| Crystal | Symmetry | Method | Result |
|---|---|---|---|
| NaIn(CO3)2 | R-3 | HSE06 | clamped-ion dielectric permittivity ε(∞) 2.64; lowest zone-center optical phonon frequency 147 cm-1; highest zone-centre phonon wavenumber with the longitudinal-optical (LO) correction 1619 cm-1 |
| SnP2S7 | C2 | r²SCAN | formation energy per atom -0.3 eV/atom |
| bismuth sulfide iodide | P4/nmm | r²SCAN+rVV10, averaged at 300 K | direction-averaged hole mass 1.08 m_0 |
| chalcopyrite copper gallium telluride | I-42d | r²SCAN+rVV10 | volume 27 Å^3/atom |
| HgIF | Pmmn | DD-r²SCANH with spin-orbit coupling | offset of the lowest direct gap above the band gap computed with DD-r²SCANH 0.12 eV |
| Li2Cu2CoO5 | C2/m | GGA-PBEsol | total magnetic moment per atom 0.0 μB/atom |
| K3SrSn | Cmcm | r²SCAN+rVV10 | volume 58 Å^3/atom |
| CaMg2Au | Cmcm | isotropic Eliashberg theory in PBEsol | isotropic Eliashberg Tc 0.0 K |